Computed values

crystal  space group  theory  bulk modulus [GPa]
LiAgCdSiSe3Te  P1  MACE-MPA-0 (machine-learned potential)  33
Ni2CuIn  P4/mmm  GGA-PBEsol  166
Na2PbSnCl6  R3  PET-MAD-S 1.6 (machine-learned potential)  16
Mg2Os2P  P4/mbm  GGA-PBEsol  157
Mg2AuAg  Fm-3m  GGA-PBEsol  84
RuIr2Si2  P-3m1  PET-MAD-S 1.6 (machine-learned potential)  212
Ca2MgSe3  P-3m1  GGA-PBEsol  56
Li2ZnSiTe4  I-42m  BLYP+D3(BJ)-ATM  37
RhIn2  I4/mcm  MACE-MPA-0 (machine-learned potential)  72
Sc2Se2Te  Immm  GAM  38
InGa3Sb2As2  R3m  PET-OMat-S (machine-learned potential)  48
Mo3Ir  Pm-3n  r²SCAN  301
PbTa2O6  C2/m  GGA-PBEsol  99
AgTaSe3  Cmcm  GGA-PBEsol  83
LiInCu4  F-43m  HSE  85
CaY2SbN  P4/mmm  PET-MAD-S 1.6 (machine-learned potential)  73